Computed values

Formula & Symmetry & Method & Result \\
\hline
triclinic C14H10O4N2 & No. 2 & r²SCAN+rVV10 & mean Bader effective charge QB of C 0.28 e; mean Bader effective charge QB of H 0.21 e; mean Bader effective charge QB of O -1.24 e; mean Bader effective charge QB of N -0.50 e \\
orthorhombic Ca3Ag4Ga4 & No. 71 & r²SCAN & Ca 3d partial density of states at the Fermi level per eV per Ca atom 0.37; Ag 4d partial density of states at the Fermi level per eV per Ag atom 0.070; Ga 4s partial density of states at the Fermi level per eV per Ga atom 0.045; Ga 4p partial density of states at the Fermi level per eV per Ga atom 0.70 \\